r2SCAN+rVV10 run on amorphous phase of Ta2O5, reaction Ta-O + CH3OH → Ta-OCH3 + H-O of one molecule with one Ta-O bond, at one 1.97 Å bond picked for a low transition state and for a low product, with the attacked Ta bonded to 6 O, and the leaving O to 2 Ta at an angle of 171° to the bond, in the product (remark: a learned potential made the glass; other bonds change too; the attacked bond doesn't fully break) finished: Bader charge on Ta at the site of attack = 2.97 e, Bader charge q(O) of the leaving atom = -1.27 e, QTAIM charge of the molecule's O atom = -1.21 e, Bader charge on the transferred H atom = 0.64 e
r2SCAN+rVV10 run on amorphous phase of Ta3N5, reaction Ta-N + HBr → Ta-Br + H-N of one molecule with one Ta-N bond, no molecule present yet, one scissile bond of 1.9 Å chosen for a low-energy TS, Ta to be attacked linked to 6 N, leaving-group N linked to 2 Ta at 145° to that bond (remark: a learned potential made the glass) finished: Bader charge on Ta at the site of attack = 2.60 e, Bader charge q(N) of the leaving atom = -1.31 e